Computed values

| Formula | System | Method | Remark | 0 K bond dissociation energy [eV] |
|---|---|---|---|---|
| the gas-phase dissociation ZnF(NH2) → Zn(NH2) + F | - | B2GP-PLYP-D3(BJ)//ωB97X-D3(BJ) | not checked against measurements | 5.37 |
| gas-phase dissociation ZrCp(NH2)2 → ZrCp(NH2) + NH2 | - | ωB97M-V//ωB97X-D3(BJ) | not checked against measurements | 4.40 |
| gas-phase bond fission of SiCl3(OAc) yielding SiCl2(OAc) + Cl | - | PBE0-D3(BJ)//ωB97X-D3(BJ) | not checked against measurements | 4.63 |
| gas-phase dissociation AlF3(OMe2) → AlF3 + Me2O | - | B2GP-PLYP-D3(BJ)//ωB97X-D3(BJ) | not checked against measurements | 1.54 |
| gas-phase dissociation MoO2Cl2(SMe2) → MoOCl2(SMe2) + O | - | r2SCAN-D4//ωB97X-D3(BJ) | not checked against measurements; a ground state's spin is unsure | 5.92 |
| Ru(CO) + N2 dissociation channel of the isolated Ru(CO)(N2) molecule | - | CCSD(T)//ωB97X-D3(BJ) | not checked against measurements | 0.80 |
| the gas-phase dissociation SiF3(StBu) → SiF3 + StBu | - | r2SCAN-D4//ωB97X-D3(BJ) | not checked against measurements | 3.90 |
| gas-phase dissociation CoCp(CO)2 → Co(CO)2 + Cp | - | PBE0-D3(BJ)//ωB97X-D3(BJ) | not checked against measurements | 3.38 |
| gas-phase dissociation AlMe2(SiCl3) → AlMe2 + SiCl3 | - | PBE0-D3(BJ)//ωB97X-D3(BJ) | not checked against measurements | 3.08 |
| the gas-phase dissociation BEt → B + C2H5 | - | r2SCAN-D4//ωB97X-D3(BJ) | not checked against measurements | 3.49 |
| gas-phase bond fission of C5F10O yielding CF3C(O)C(CF3)2 + F | parent molecule: perfluoro(3-methyl-2-butanone) | r2SCAN-D4//ωB97X-D3(BJ) | not checked against measurements | 4.22 |
| the gas-phase dissociation AlOF → AlO + F | - | CCSD(T)//ωB97X-D3(BJ) | not checked against measurements | 5.99 |
| the gas-phase dissociation Ru(MeCp) → Ru + MeCp | - | ωB97M-V//ωB97X-D3(BJ) | not checked against measurements; an atom's spin-orbit lowering may be too small | 3.25 |
| gas-phase bond fission of SiF2Cl yielding SiFCl + F | - | B2GP-PLYP-D3(BJ)//ωB97X-D3(BJ) | not checked against measurements | 4.60 |
| dissociation of gaseous AsI into As and I atoms | - | r2SCAN-D4//ωB97X-D3(BJ) | not checked against measurements | 2.26 |
| the gas-phase dissociation MoO2Cl2(OH2) → MoOCl2(OH2) + O | - | PBE0-D3(BJ)//ωB97X-D3(BJ) | not checked against measurements | 5.41 |
| the gas-phase dissociation ZrCl(NH2) → Zr(NH2) + Cl | - | r2SCAN-D4//ωB97X-D3(BJ) | not checked against measurements; a ground state's spin is unsure | 5.41 |
| the gas-phase dissociation MoO2Cl2(NMe3) → MoO2Cl2 + NMe3 | - | ωB97M-V//ωB97X-D3(BJ) | not checked against measurements | 0.89 |
| gas-phase dissociation MePO3H2 → CH3P(O)OH + OH | parent molecule: methylphosphonic acid | r2SCAN-D4//ωB97X-D3(BJ) | not checked against measurements | 4.85 |
| gas-phase dissociation GaH3(NMe3) → GaH3 + NMe3 | - | B2GP-PLYP-D3(BJ)//ωB97X-D3(BJ) | not checked against measurements | 1.14 |
| TaCl3 + OH dissociation channel of the isolated TaCl3(OH) molecule | - | B2GP-PLYP-D3(BJ)//ωB97X-D3(BJ) | not checked against measurements; a ground state's spin is unsure | 4.92 |
| gas-phase bond fission of IrOF yielding IrO + F | - | PBE0-D3(BJ)//ωB97X-D3(BJ) | not checked against measurements; a ground state's spin is unsure | 5.00 |
| gas-phase dissociation Rh(C5Me5)(C2H4) → Rh(C2H4) + C5Me5 | - | PBE0-D3(BJ)//ωB97X-D3(BJ) | not checked against measurements | 3.13 |
| gas-phase bond fission of SnOF yielding SnO + F | - | B2GP-PLYP-D3(BJ)//ωB97X-D3(BJ) | not checked against measurements | 2.75 |
| the gas-phase dissociation WSCl → WCl + S | - | B2GP-PLYP-D3(BJ)//ωB97X-D3(BJ) | not checked against measurements | 5.72 |
| gas-phase dissociation MoMeCl2 → MoCl2 + CH3 | - | CCSD(T)//ωB97X-D3(BJ) | not checked against measurements | 2.46 |
| gas-phase dissociation AuMe(CO) → Au(CO) + CH3 | - | B2GP-PLYP-D3(BJ)//ωB97X-D3(BJ) | not checked against measurements | 3.49 |
| the gas-phase dissociation CuCl(py) → Cu(py) + Cl | py: pyridine | ωB97M-V//ωB97X-D3(BJ) | not checked against measurements | 5.06 |
| gas-phase dissociation BMeCl2 → BMeCl + Cl | - | r2SCAN-D4//ωB97X-D3(BJ) | not checked against measurements | 5.08 |
| Mn(CO)3 + CO dissociation channel of the isolated Mn(CO)4 molecule | - | ωB97M-V//ωB97X-D3(BJ) | not checked against measurements; a ground state's spin is unsure | 1.04 |
| NO2 + OH dissociation channel of the isolated HNO3 molecule | parent molecule: nitric acid | ωB97M-V//ωB97X-D3(BJ) | not checked against measurements | 2.10 |
| gas-phase dissociation MoCp(NH2) → Mo(NH2) + Cp | - | r2SCAN-D4//ωB97X-D3(BJ) | not checked against measurements; a structure keeps a stray imaginary mode | 3.58 |